{"compound": "L12 Rh₃Ta", "system": "r2SCAN structure", "method": "GGA-PBEsol", "mean Fermi velocity v_F [×10⁵ m/s]": 6.14}
{"compound": "tetragonal LaRu₂Si₂", "space_group": "No. 139", "system": "r2SCAN structure", "method": "r2SCAN + SOC", "mean Fermi velocity v_F [×10⁵ m/s]": 5.95}
{"compound": "orthorhombic NiPd₂Te₂", "space_group": "No. 72", "system": "r2SCAN structure, axes c < a < b", "method": "HSE", "mean Fermi velocity v_F [×10⁵ m/s]": 5.48}
{"compound": "hexagonal close-packed Pb", "system": "r2SCAN structure", "method": "HSE", "mean Fermi velocity v_F [×10⁵ m/s]": 14.8}
{"compound": "orthorhombic Te₃Y", "space_group": "No. 63", "system": "r2SCAN structure, axes a < c < b", "method": "r²SCAN", "remark": "without dispersion, so weakly bound layers or chains may lie too far apart", "mean Fermi velocity v_F [×10⁵ m/s]": 15.3}
{"compound": "trigonal AlLaSi₂", "space_group": "No. 164", "system": "r2SCAN structure", "method": "LAK", "mean Fermi velocity v_F [×10⁵ m/s]": 7.10}
{"compound": "Os", "space_group": "P63/mmc", "system": "r2SCAN structure", "method": "r²SCAN", "mean Fermi velocity v_F [×10⁵ m/s]": 8.46}
{"compound": "CaCu5-type Cu₅Y", "system": "r2SCAN structure", "method": "GGA-PBEsol", "mean Fermi velocity v_F [×10⁵ m/s]": 6.58}